DFT results

Task: estimate the MACE-MPA-0 (machine-learned potential) result for the HfSc2B6(10-10) surface (P6/mmm) (t_film = 14.1 Å).
Answer: surface energy σ 2.69 J m⁻²

Task: estimate the AM05 result for the Hg4MgSeTe4(100) surface (Imm2) (t_film = 6.8 Å).
Answer: surface energy σ 0.23 J m⁻²

Q: What does r2SCAN+D3(BJ) give for the CsO4Br(001) surface (I41/amd) (t_film = 11.1 Å)?
A: The theoretical E_g^dir is 4.404 eV.

Q: What does r2SCAN+SOC give for the InPdBa(010) surface (C2/m) (t_film = 9.5 Å)?
A: The DOS within ~0.2 eV of E_F is 0.662 states/eV per atom.

Task: estimate the HSE06 hybrid DFT result for the Sn3Au2(0001) surface (P63/mmc) (t_film = 19.7 Å).
Answer: E_vac − E_F 4.26 eV

Task: estimate the DFT (PBEsol) result for a neutral Ge vacancy defect in La4Ge3 (I-43d) (28-atom supercell, Ge-rich conditions).
Answer: E_form 2.48 eV

Task: estimate the HSE06 hybrid DFT result for Al3PdIr2Zr3 (P-62m) (remark: doubtful: it includes the strain energy of another functional's geometry).
Answer: E_f -1.04 eV/atom

Q: What does r2SCAN meta-GGA give for a neutral W vacancy defect (site 2 of 2) in WNbCN (Cm) (24-atom cell, chemical potentials of the pure elements)?
A: The E_form is 4.16 eV.

Q: What does MACE-MPA-0+D3(BJ) (machine-learned potential) give for ordered Sn0.5Ge0.5O2 (Pmmm)?
A: The E_f is -1.83 eV/atom.

Task: estimate the HSE06 hybrid DFT result for a (001) film of Pt6Ni2Al (about 8 Å thick (on the ordered crystal's own axes), with Ir for the outermost Pt).
Answer: DOS within ~0.2 eV of E_F 0.449 states/eV per atom, near-E_F spin polarization -16.21 % and maximum atom-resolved spin moment 1.281 μ_B

Task: estimate the DFT (PBEsol) result for Ge-site Co in A15 Mo3Ge (Pm-3n) (25% Co doping).
Answer: unit-cell edge length a 4.890 Å, mean dopant–neighbour distance over the 12 closest atoms 2.709 Å and relative change in volume per atom -1.097 %

Q: What does HSE06 hybrid DFT give for HfVMnSi2 (C2/m)?
A: The DOS within ~0.4 eV of E_F is 0.392 states/eV per atom, the near-E_F spin polarization is -18.72 % and the maximum atom-resolved spin moment is 3.474 μ_B.

Q: What does r2SCAN+SOC give for Mg substituting for Zn (next to 4 Au, 4 Ir and 6 Zn) in Ir2AuZn3 (P4/mmm) (1 in 12) (remark: doubtful: it includes the strain energy of another functional's geometry)?
A: The energy of substitution is -0.53 eV.

Q: What does MGGAC give for Rh2ScSi2 (I4/mmm)?
A: The DOS within ~0.2 eV of E_F is 0.403 states/eV per atom.

Q: What does PET-OMat-S (machine-learned potential) give for AlCuNi2 (Pmmm)?
A: The volume is 11.6 Å^3/atom.

Task: estimate the MS-PBEl result for a neutral As-on-B antisite (site 2 of 2) in Ga4B2As5Sb (P3m1) (36-atom cell, from the pure elements) (remark: doubtful: it includes the strain energy of another functional's geometry).
Answer: E_form -0.23 eV